DFT results

rhombohedral In2ZnS4 (R3m), two-dimensional crystal, 1 monolayer by PET-MAD-S 1.6+D3(BJ) (machine-learned potential) -> cleavage energy 0.57 J/m2